Task: estimate the r2SCAN meta-GGA result for SrPdAgGa2 [#129].
Answer: absorption of a small sphere in water (400 to 700 nm) 30 μm²/μm³ and absorption of a small sphere in water (700 to 1350 nm) 3.2 μm²/μm³

Task: estimate the r2SCAN meta-GGA result for AuSnSe2 [#166].
Answer: absorption of a small sphere in water (400 to 700 nm) 9.6 μm²/μm³ and absorption of a small sphere in water (700 to 1350 nm) 5.9 μm²/μm³

Q: What does r2SCAN meta-GGA give for HfPtCuZn [#216]?
A: The absorption of a small sphere in water (400 to 700 nm) is 19 μm²/μm³ and the absorption of a small sphere in water (700 to 1350 nm) is 5.3 μm²/μm³.

Q: What does r2SCAN meta-GGA give for Na3Sr(O2)4 [Fmmm]?
A: The absorption of a small sphere in water (400 to 700 nm) is 0.23 μm²/μm³ and the absorption of a small sphere in water (700 to 1350 nm) is 26 μm²/μm³.

Q: What does r2SCAN meta-GGA give for RhSnAs [#14]?
A: The absorption of a small sphere in water (400 to 700 nm) is 11 μm²/μm³ and the absorption of a small sphere in water (700 to 1350 nm) is 6.9 μm²/μm³.

Task: estimate the r2SCAN meta-GGA result for Ho2InGe2 [P4/mbm].
Answer: absorption of a small sphere in water (400 to 700 nm) 12 μm²/μm³ and absorption of a small sphere in water (700 to 1350 nm) 4.5 μm²/μm³

Task: estimate the r2SCAN meta-GGA result for Sc4NiGe3 [Pmm2].
Answer: absorption of a small sphere in water (400 to 700 nm) 16 μm²/μm³ and absorption of a small sphere in water (700 to 1350 nm) 6.5 μm²/μm³

Q: What does r2SCAN meta-GGA give for Y5GaS5 [#12]?
A: The absorption of a small sphere in water (400 to 700 nm) is 12 μm²/μm³ and the absorption of a small sphere in water (700 to 1350 nm) is 9.8 μm²/μm³.

Q: What does r2SCAN meta-GGA give for LaMg2Ni2 [#12]?
A: The absorption of a small sphere in water (400 to 700 nm) is 19 μm²/μm³ and the absorption of a small sphere in water (700 to 1350 nm) is 5.4 μm²/μm³.

Task: estimate the r2SCAN meta-GGA result for CaPd2GaGe [#129].
Answer: absorption of a small sphere in water (400 to 700 nm) 37 μm²/μm³ and absorption of a small sphere in water (700 to 1350 nm) 3.9 μm²/μm³

Q: What does r2SCAN meta-GGA give for Yb5Au3 [#140]?
A: The absorption of a small sphere in water (400 to 700 nm) is 24 μm²/μm³ and the absorption of a small sphere in water (700 to 1350 nm) is 4.8 μm²/μm³.

Task: estimate the r2SCAN+rVV10 result for La6SbSe3S2 [#12].
Answer: absorption of a small sphere in water (400 to 700 nm) 20 μm²/μm³ and absorption of a small sphere in water (700 to 1350 nm) 25 μm²/μm³

Task: estimate the r2SCAN meta-GGA result for YScPdAu [#216].
Answer: absorption of a small sphere in water (400 to 700 nm) 32 μm²/μm³ and absorption of a small sphere in water (700 to 1350 nm) 8.3 μm²/μm³

Q: What does r2SCAN meta-GGA give for CaPt2Si2 [#139]?
A: The absorption of a small sphere in water (400 to 700 nm) is 31 μm²/μm³ and the absorption of a small sphere in water (700 to 1350 nm) is 5.0 μm²/μm³.

Task: estimate the r2SCAN meta-GGA result for BaIr [P63/mmc].
Answer: absorption of a small sphere in water (400 to 700 nm) 8.9 μm²/μm³ and absorption of a small sphere in water (700 to 1350 nm) 4.8 μm²/μm³

Task: estimate the r2SCAN meta-GGA result for Sc3ZrCu4 [#123].
Answer: absorption of a small sphere in water (400 to 700 nm) 25 μm²/μm³ and absorption of a small sphere in water (700 to 1350 nm) 8.0 μm²/μm³

Q: What does r2SCAN+rVV10 give for Rh2Se [#63]?
A: The absorption of a small sphere in water (400 to 700 nm) is 9.8 μm²/μm³ and the absorption of a small sphere in water (700 to 1350 nm) is 3.0 μm²/μm³.

Task: estimate the r2SCAN meta-GGA result for PtGeSb [#14].
Answer: absorption of a small sphere in water (400 to 700 nm) 6.6 μm²/μm³ and absorption of a small sphere in water (700 to 1350 nm) 2.6 μm²/μm³

Task: estimate the r2SCAN meta-GGA result for TiPd4Au2 [#12].
Answer: absorption of a small sphere in water (400 to 700 nm) 10 μm²/μm³ and absorption of a small sphere in water (700 to 1350 nm) 3.4 μm²/μm³

Q: What does r2SCAN meta-GGA give for La3In2Sn [#164]?
A: The absorption of a small sphere in water (400 to 700 nm) is 18 μm²/μm³ and the absorption of a small sphere in water (700 to 1350 nm) is 4.1 μm²/μm³.

Q: What does r2SCAN meta-GGA give for YTiRuSi2 [I-4m2]?
A: The absorption of a small sphere in water (400 to 700 nm) is 13 μm²/μm³ and the absorption of a small sphere in water (700 to 1350 nm) is 4.4 μm²/μm³.

Task: estimate the r2SCAN meta-GGA result for NiPdPtAu [#99].
Answer: absorption of a small sphere in water (400 to 700 nm) 16 μm²/μm³ and absorption of a small sphere in water (700 to 1350 nm) 3.5 μm²/μm³

Q: What does r2SCAN meta-GGA give for LaScMgGa [#216]?
A: The absorption of a small sphere in water (400 to 700 nm) is 14 μm²/μm³ and the absorption of a small sphere in water (700 to 1350 nm) is 4.2 μm²/μm³.

Task: estimate the r2SCAN meta-GGA result for Li2Pd3P [#166].
Answer: absorption of a small sphere in water (400 to 700 nm) 19 μm²/μm³ and absorption of a small sphere in water (700 to 1350 nm) 11 μm²/μm³